Calculated properties

GaN, layered hexagonal, buckling suppressed by constraint, cation-site dopants Mg (12.5%) and Ti (12.5%), zero stress, one Ga36Mg6Ti6N48 special quasirandom structure (SQS); r2SCAN+rVV10; effective coordination of N atoms 3.9; average length of bonds to N 1.979 angstrom
a-Al2O3 with a surface OH coverage of 7.2 per nm², iodoethane adsorbed, 10 Pa gas pressure, 1.11 nm² cell; transition-state theory on rev-vdW-DF2//r2SCAN+rVV10 (remark: not checked against measurements; one patch of a glass that a learned potential made; the slab has a lower form); log10 of the equilibrium fractional coverage by the intact molecule at 250 °C, ignoring reactions -7.5
gaseous PO2Br, name: bromodioxophosphorus; binary-encounter-Bethe (BEB) theory on Hartree-Fock orbitals with an ωB97M-V threshold (remark: not checked against measurements); electron-impact TICS at 12 eV 0.00173 Å²; electron-impact TICS at 15 eV 0.473 Å²; electron-impact TICS at 20 eV 2.08 Å²; electron-impact TICS at 30 eV 4.76 Å²; electron-impact TICS at 50 eV 7.22 Å²; electron-impact TICS at 70 eV 7.95 Å²
Si-for-Al substitution at the metastable Σ5 (310)[001] STGB of θ-CuAl2, A = 0.91 nm² per solute; RPBE (remark: not checked against measurements); segregation energy at the most stable site, relative to a substitutional site in bulk CuAl2 (negative = favorable segregation) -0.34 eV
amorphous Si42C10O64 cell representing H-free SiOC with 9 at.% C, reaction Si-C + H2O → Si-OH + H-C of one molecule with one Si-C bond, at one 1.89 Å bond picked as typical, with the attacked Si bonded to 2 O and 2 C, and the leaving C to 4 Si at angles of 84°, 103° and 112° to the bond, at the transition state; r2SCAN+rVV10 (remark: the glass is a bond-switching model); partial-Hessian imaginary frequency (remaining host atoms fixed) 929 cm^-1; Si···C separation of the attacked centre and the leaving atom 2.43 angstrom; Si(attacked)–O(molecule) distance 1.73 angstrom; separation between the incoming molecule's O and the transferred H 1.19 angstrom; r(leaving C···transferred H) 1.32 angstrom
the reaction MoH2Cp2* → MoH2(Cp)* + (Cp)* on Mo(110) precovered with 6.8 O per nm², 1.75 nm² cell; optB88-vdW//rev-vdW-DF2 (remark: the same calculation in rev-vdW-DF2 missed its lab check on clean surfaces' barriers; the clean surface was searched harder than the layer; the clean surface's value is doubtful); change in transition-state energy from the clean surface, with both energies relative to the gas 1.37 eV
regular Ge-Ge bond near the Ge(001)/GeO2 interface (nitrided GeO2), 1.1 Å into the Ge from interface 2, total charge 0, reaction: among the atoms of Ge-Ge + HF, a step that breaks Ge-Ge and F-H and forms Ge-H, Ge-H and Ge-F; HSE06 (remark: one path at one site in one model; a more direct path may be much lower; not checked against measurements); energy barrier from the initial state to the transition state 1.90 eV; reverse energy barrier 1.13 eV
α-quartz SiO2 (P3221), N on O's site next to interstitial H, in its lowest form at each charge; DD-r2SCAN (remark: not checked against measurements); relaxation volume of the defect with charge 0 5.2 Å³; biaxial strain coefficient of the formation energy, (001) plane, tensile strain positive, charge state q = 0 -27 meV/%; strain sensitivity of the defect formation energy under [100] uniaxial tensile stress, signed minimum over orientations (q = 0) -22 meV/%; rate of change of the formation energy with uniaxial-stress tensile strain along [100], q = 0, highest value over orientations -4 meV/%